Simulation summary

When a Heusler TiCo2Sn(110) slab (film thickness 4.2 Å) is calculated with GGA-PBEsol, the density of states within about 0.2 eV of the Fermi energy is 1.043 states/eV per atom and the largest single-site spin moment (m_max) is 0.000 μ_B.
We ran LDA on FeTi2S4 in C2/m, #12 and found that its separation of the closest pair of atoms is 2.230 angstrom.
We ran MACE-MPA-0 (machine-learned potential) on a CaFe2P2(101) slab in I4/mmm, #139 (film thickness 10.7 Å) and found that its surface energy per unit area is 1.6 J/m2.
In the lab, Cd (phase not stated) shows a mean surface energy of 0.675 J/m² (563 to 573 K). We ran LDA on the (001) surface of Cd in I4/mmm (10.1 Å film) (remark: doubtful: it includes the strain energy of another functional's geometry) and found that its surface energy per unit area is 1.1 J/m2.
We ran GGA-PBE on a Be3ZnS2Te2(11-20) slab in R3m, #160 (film thickness 7.7 Å) and found that its VBM depth below vacuum is 5.5 eV.
When AlN (P63mc) is measured, the electron affinity is 1.9 eV. When a wurtzite AlN(11-20) slab in P6_3mc, #186 (film thickness 9.4 Å) is calculated with vdW-DF-C09, the electron affinity (EA) is 3.0 eV.
When a sheet of AlCl3 in C2/m (1 layer) is calculated with r2SCAN+D3(BJ), the mean distance to the closest neighbouring atom is 2.324 angstrom, the vertical distance between the top and bottom atoms is 2.653 angstrom and the cell parameter a is 5.934 angstrom.
Experimentally, LiI (Fm-3m) has an ionisation energy of 7.3 eV (photoemission threshold). We ran LDA on the (001) surface of LiI in Fm-3m (11.8 Å film) and found that its VBM depth below vacuum is 6.2 eV.
We ran r²SCAN on a B3NP2(100) slab in Imm2, #44 (film thickness 9.0 Å) and found that its surface energy per unit area is 1.1 J/m2.
When a Ti2SiGe(010) slab in P-6m2, #187 (film thickness 7.0 Å) is calculated with GGA-PBEsol, the mean distance to the closest neighbouring atom is 2.442 angstrom, the extent of the slab's atomic coordinates along the surface normal is 5.253 angstrom and the separation of the closest pair of atoms is 2.393 angstrom.
When a Te(Se)^× center in a sheet of GeSb2SeTe3 (28-atom simulation cell, with respect to the elemental phases) is calculated with LDA, the formation energy is 0.2 eV.
When a sheet of PdNb2S6 in C2/m (2 layers) is calculated with r2SCAN+rVV10, the cleaving energy is 0.4 J/m2.
We ran GGA-PBE on an Au2Cu(0001) slab in P-3m1, #164 (film thickness 13.4 Å) and found that its mean distance to the closest neighbouring atom is 2.690 angstrom, its extent of the slab's atomic coordinates along the surface normal is 10.89 angstrom and its separation of the closest pair of atoms is 2.689 angstrom.
When Ga3Sc2AlP3N3 in Cm, #8 is calculated with MACE-MPA-0 (machine-learned potential), the transverse elastic wave velocity in the polycrystal is 2.989 km s⁻¹ and the elastic Debye temperature θD is 394.0 K.
We ran GGA-PBEsol on a neutral Mg-on-V antisite in MgV2O6 in C2/m (27-atom cell) and found that its net spin magnetization integrated over the cell is 0.999 μ_B and its largest single-site spin moment (m_max) is 0.399 μ_B.
We ran GGA-PBEsol on a EuGeN2(11-20) slab in P3m1, #156 (film thickness 3.5 Å) and found that its workfunction is 2.2 eV.
When NbWTe4 in P-6m2, #187 is calculated with SCAN (remark: doubtful), the density of states within about 0.4 eV of the Fermi energy is 0.439 states/eV per atom.
We ran SevenNet-l3i5 (machine-learned potential) on a V(O)^× center (next to 3 Ga and 1 Mg) in MgCdGa4O8 in F-43m, #216 (28-atom simulation cell, with respect to the elemental phases) and found that its formation energy is 5.9 eV.
We ran PET-OMat-S (machine-learned potential) on the (110) surface of PbSn4Se5 in I4/mmm (12.0 Å film) and found that its surface energy per unit area is 0.1 J/m2.
When a HfO2(100) slab in P4_2/nmc, #137 (film thickness 9.0 Å) is calculated with PW91 (remark: doubtful: it includes the strain energy of another functional's geometry), the surface energy per unit area is 1.4 J/m2.
We ran LDA on LiFe6Si4 in R-3m, #166 (remark: doubtful: it includes the strain energy of another functional's geometry) and found that its formation energy from the elements is -0.4 eV per atom.
When a V(Zr)^× center in ZrTiH2 in Pmmm, #47 (periodic cell with 32 atoms) is calculated with GGA-PBE, the density of states within about 0.4 eV of the Fermi energy is 0.637 states/eV per atom.
When MgZnSSe in R3m, #160 is calculated with MACE-MPA-0 (machine-learned potential), the cell volume per atom is 24 Å³ per atom.
We ran GGA-PBEsol on a Zr2AlN MAX phase(10-10) slab (film thickness 14.1 Å) and found that its workfunction is 3.3 eV.